Simulation summary

With GGA-PBEsol, we obtain for Cr on Ga's site in beta-Ga2O3 (C2/m) (octahedral Ga site, charge +1, 2 unpaired electrons) (remark: its small supercell probably lowers the symmetry) a nearest-neighbor Cr–O distance of 1.85 Å, an interatomic distance r(Cr–O) to the 2nd through 3rd closest O atoms of 1.87 Å, a distance between Cr and its 4th closest O neighbour of 1.97 Å and a d(Cr–O) for the 5th–6th nearest O atoms of 2.02 Å.